At the r2SCAN+U level, CuMnO2 (C2/m) shows a Debye velocity vD of 3.03 km s⁻¹, a longitudinal sound velocity along the fastest direction of 8.50 km s⁻¹, a minimum sound velocity over all directions of 1.76 km s⁻¹, a characteristic acoustic impedance of the polycrystalline material of 31.6 MRayl and a Cahill's glass limit of the phonon thermal conductivity at 300 K of 1.07 W/mK.
According to r²SCAN, Tl2Te3 (C2/c) has a Debye velocity vD of 1.20 km s⁻¹, a longitudinal sound velocity along the fastest direction of 2.47 km s⁻¹, a minimum sound velocity over all directions of 0.86 km s⁻¹, a characteristic acoustic impedance of the polycrystalline material of 15.9 MRayl and a Cahill's glass limit of the phonon thermal conductivity at 300 K of 0.22 W/mK.
At the r²SCAN level, Cs2PtC2 (P-3m1) shows a Debye velocity vD of 1.37 km s⁻¹, a longitudinal sound velocity along the fastest direction of 7.17 km s⁻¹, a minimum sound velocity over all directions of 0.79 km s⁻¹, a characteristic acoustic impedance of the polycrystalline material of 17.9 MRayl and a Cahill's glass limit of the phonon thermal conductivity at 300 K of 0.38 W/mK.
According to r²SCAN, MgZn4Te5 (I-4) has a Debye velocity vD of 2.27 km s⁻¹, a longitudinal sound velocity along the fastest direction of 4.07 km s⁻¹, a minimum sound velocity over all directions of 1.65 km s⁻¹, a characteristic acoustic impedance of the polycrystalline material of 19.9 MRayl and a Cahill's glass limit of the phonon thermal conductivity at 300 K of 0.44 W/mK.
According to r²SCAN, gamma-lithium metaborate has a Debye velocity vD of 7.06 km s⁻¹, a longitudinal sound velocity along the fastest direction of 11.66 km s⁻¹, a minimum sound velocity over all directions of 4.80 km s⁻¹, a characteristic acoustic impedance of the polycrystalline material of 31.1 MRayl and a Cahill's glass limit of the phonon thermal conductivity at 300 K of 1.93 W/mK.
According to r2SCAN+rVV10, Rb2SnAs2 (Ibam) has a Debye velocity vD of 1.43 km s⁻¹, a longitudinal sound velocity along the fastest direction of 3.64 km s⁻¹, a minimum sound velocity over all directions of 0.62 km s⁻¹, a characteristic acoustic impedance of the polycrystalline material of 11.2 MRayl and a Cahill's glass limit of the phonon thermal conductivity at 300 K of 0.27 W/mK.
According to r²SCAN, Ga4GeSb2Te (I-4) has a Debye velocity vD of 2.76 km s⁻¹, a longitudinal sound velocity along the fastest direction of 4.50 km s⁻¹, a minimum sound velocity over all directions of 2.12 km s⁻¹, a characteristic acoustic impedance of the polycrystalline material of 23.1 MRayl and a Cahill's glass limit of the phonon thermal conductivity at 300 K of 0.54 W/mK.